We ran DFT-r2SCAN on an In vacancy near the interface of Al2O3 on In-terminated InP(001) (6.5 Å into the InP from interface 1, the upper cation-terminated (001) face of InP against Al2O3, at a site bonded to 4 P) (remark: one site in one model; shallow levels aren't counted; the defect moves or rebonds away from this site) and found that its lowest-energy charge state with the Fermi level at the InP valence band edge is 1 e and its thermodynamically stable charge state at EF = E_CBM in InP is -3 e.